Calculated properties

Within HSE06 hybrid DFT, substitutional N at the O site in amorphous InGaZnO₄ quenched at 270 K/ps (E_F = E_CBM, μ referenced to ½N₂ and ½O₂) (remark: a learned potential made the glass; not checked against measurements, and a related check on crystals missed; a single hole may be bound too weakly) is found to have a formation energy standard deviation among defect sites, charge 0 of 0.21 eV. chlorine interstitial in a-Ga₂O₃ (Fermi energy at E_C, chemical potential set by ½Cl₂) was studied in r2SCAN meta-GGA (remark: a learned potential made the glass; not checked against measurements), where its formation energy standard deviation among defect sites, charge -1 equals 0.32 eV. Cl on O's site in amorphous In-Ga-Zn oxide (In:Ga:Zn = 1:1:2) (Fermi level at the conduction band minimum, against ½Cl2 and ½O2) was studied in r2SCAN meta-GGA (remark: a learned potential made the glass; not checked against measurements; some of its traps are shallow in r2SCAN, and may ionise in a larger cell), where its formation energy standard deviation among defect sites, charge -1 equals 1.09 eV. N on O's site in amorphous In-Ga-Zn oxide (In:Ga:Zn = 1:1:4) (Fermi level at the conduction band minimum, against ½N2 and ½O2) was studied in r2SCAN meta-GGA (remark: a learned potential made the glass; not checked against measurements, and a related check on crystals missed), where its formation energy standard deviation among defect sites, charge +1 equals 0.27 eV and its formation energy standard deviation among defect sites, charge -1 equals 0.30 eV.